Simulation summary

At the r2SCAN meta-GGA level, an O atom (bonded to 1 In and 2 Ga at 1.82 to 2.21 Å) in low-density amorphous InGaZnO4 (5.53 g/cm³) (quenched, defect-free, sample ID 7) (remark: such values missed their lab check; a learned potential made the glass) shows a ¹⁷O QCC (C_Q) of 5.50 MHz and a quadrupolar asymmetry of 0.36.